| Crystal | System | Functional | Remark | Normal component of the electric field within the film (negative if directed against the polarisation) [MV/cm] |
|---|---|---|---|---|
| shorted thin-film capacitor of wurtzite-structured Al0.67Sc0.33N(0001) with Ti-terminated TiN(111) as top and bottom electrodes | 8 cation planes thick, ordered alloy with zigzag chains of the rarer cation, rock-salt TiN strained to fit the film, abrupt single-domain model, with 1/3 N removed and 1/3 O added for each outermost cation at its top interface, polarized toward the top interface | PBEsol on r2SCAN+rVV10 geometries | not checked against measurements; the electrode is strained by up to 5.6% | 0.9 |
| polar Pca2_1 Hf0.5Zr0.5O2(001) slab between the (110) faces of two molybdenum electrodes shorted together | 8 cation planes, ordered alloy, bcc Mo strained to fit the film, single-domain abrupt model, P vs cubic fluorite, top-interface electrode layer of Nb instead of Mo, P↓ away from the top | r2SCAN+rVV10 | not checked against measurements | 3.3 |
| short-circuited metal-insulator-metal stack (metal: Pt(111), insulator: wurtzite AlN(0001)) | 8 cation planes thick, fcc Pt strained to fit the film, abrupt single-domain model, with 1/3 N removed and 1/3 O added for each outermost cation at its top interface, polarized away from the top interface | r2SCAN+rVV10 | not checked against measurements; an electrode reconstructed | 0.7 |
| short-circuited TiN(111)/Pca2_1-Hf0.5Zr0.5O2(001)/TiN(111) heterostructure with each electrode terminated by its Ti plane | 8 cation planes thick, ordered alloy, rock-salt TiN strained to fit the film, abrupt single-domain model, polarization counted from cubic fluorite, with Nb in place of all the outermost cations and 1/2 O added for each outermost cation at its top interface, polarized away from the top interface | PBEsol on r2SCAN+rVV10 geometries | not checked against measurements; the film became distorted at an interface | -6.7 |
| short-circuited metal-ferroelectric-metal capacitor of P4mm PbTiO3(001) with NbO2-terminated SrNbO3(001) as the metal | 17 cation planes thick, ending in PbO, cubic perovskite SrNbO3 strained to fit the film, started as one domain, polarity named as it started | TASK on r2SCAN+rVV10 geometries | not checked against measurements; the film split into two opposed domains, so its polarization and field are only means; the relaxation didn't fully converge; sensitive to the k-mesh; sensitive to spin; carriers spilled into the film in r2SCAN+rVV10, so barriers and fields reflect a pinned band edge, not the interface; rough, as the potential in the film isn't linear | -0.7 |
| shorted thin-film capacitor of wurtzite-structured Ga0.67Sc0.33N(0001) with N-terminated VN(111) as top and bottom electrodes | 8 cation planes in the film, cation-ordered with zigzag chains of the minority species, lattice mismatch taken up by straining the rock-salt VN, sharp-interface monodomain model | r2SCAN+rVV10 | not checked against measurements; an electrode reconstructed | -2.0 |
| ferroelectric t-KNbO3(001) (P4mm) between (001)-oriented iridium plates with no voltage across them | monodomain ferroelectric of 16 cation planes, NbO2 facing the bottom electrode and KO the top, fcc Ir epitaxially strained to it, atomically sharp interfaces, up-polarized after the down state reversed spontaneously | TASK on r2SCAN+rVV10 geometries | not checked against measurements; sensitive to the k-mesh; a band edge is near the Fermi level in r2SCAN+rVV10, so carriers may spill into the film | -1.0 |
| a shorted capacitor of polar (Pca21) ZrO2 (001) between Mo(110) electrodes | 8 cation planes thick, bcc Mo strained to fit the film, abrupt single-domain model, polarization counted from cubic fluorite, with 1 O removed for each outermost cation at its top interface, polarized away from the top interface | PBEsol on r2SCAN+rVV10 geometries | not checked against measurements | 1.0 |
| shorted thin-film capacitor of wurtzite-structured ZnO(0001) with C-terminated TaC(111) as top and bottom electrodes | single-domain film of 8 cation layers, sharp interfaces, rocksalt TaC electrodes strained to the film lattice | PBEsol on r2SCAN+rVV10 geometries | not checked against measurements; carriers spilled into the film in r2SCAN+rVV10, so barriers and fields reflect a pinned band edge, not the interface | 8.0 |
| shorted capacitor of wurtzite AlN (0001) on Pt(111) and under Ti-ended TiN(111) | 8 cation planes thick, fcc Pt and rock-salt TiN strained to fit the film, abrupt single-domain model, polarized toward the top interface | LDA on r2SCAN+rVV10 geometries | not checked against measurements; an electrode reconstructed | -4.7 |
| short-circuited metal-insulator-metal stack (metal: Mo(110), insulator: wurtzite Al0.67Sc0.33N(0001)) | 8 cation planes thick, ordered alloy with zigzag chains of the rarer cation, bcc Mo strained to fit the film, abrupt single-domain model, with Hf in place of all the outermost cations at its top interface, polarized away from the top interface | TASK on r2SCAN+rVV10 geometries | not checked against measurements | 3.2 |
| short-circuited metal-insulator-metal stack (metal: Pt(111), insulator: wurtzite Al0.67Sc0.33N(0001)) | 8 cation planes, zigzag-chain ordering, coherently strained fcc Pt, abrupt single-domain, Ru-substituted first electrode plane at the top interface, P away from the top interface | PBEsol on r2SCAN+rVV10 geometries | not checked against measurements; an electrode reconstructed | 3.4 |
| polar Pca2_1 HfO2(001) slab between the (110) faces of two molybdenum electrodes shorted together | 8 cation planes thick, bcc Mo strained to fit the film, abrupt single-domain model, polarization counted from cubic fluorite, with 1 O removed for each outermost cation at its top interface, polarized away from the top interface | LDA on r2SCAN+rVV10 geometries | not checked against measurements | 4.0 |
| a shorted capacitor of tetragonal (P4mm) KNbO3 (001) between Fe(001) electrodes | 17 cation planes thick, ending in KO, bcc Fe strained to fit the film, abrupt single-domain model | LDA on r2SCAN+rVV10 geometries | not checked against measurements; sensitive to the k-mesh; carriers spilled into the film in r2SCAN+rVV10, so barriers and fields reflect a pinned band edge, not the interface | -2.1 |
| short-circuited metal-insulator-metal stack (metal: Cu(111), insulator: wurtzite Zn0.67Mg0.33O(0001)) | monodomain ferroelectric 8 cation layers thick, fcc Cu strained to be commensurate with it, less abundant cation ordered into zigzag chains, sharp interfaces | PBEsol on r2SCAN+rVV10 geometries | not checked against measurements; a band edge is near the Fermi level in r2SCAN+rVV10, so carriers may spill into the film | 1.6 |
| short-circuited TaN(111)/Pca2_1-Hf0.5Zr0.5O2(001)/TaN(111) heterostructure with each electrode terminated by its Ta plane | tFE = 8 cation layers, ordered cations, B1-TaN strained to the FE lattice, abrupt monodomain model, P vs. cubic fluorite | TASK on r2SCAN+rVV10 geometries | not checked against measurements; an electrode reconstructed | 5.3 |